Calculated properties

We ran r²SCAN on Mg2Zn3Al [R-3m] (+0.8% biaxial strain in the (0001) plane) (remark: without LO-TO splitting) and found that its ω_max(Γ) is 355 cm-1.
When MgMoO4 [C2/c] is calculated with rVV10 (remark: without LO-TO splitting), the ω_max(Γ) is 887 cm-1.
When LaAuSn [P63mc] is calculated with GGA-PBEsol (remark: without LO-TO splitting), the ω_max(Γ) is 156 cm-1.
When Cd2Zn3Se4Te [Imm2] (on the lattice of Mg2Zn3Se4Te) is calculated with r²SCAN (remark: without LO-TO splitting), the ω_max(Γ) is 227 cm-1.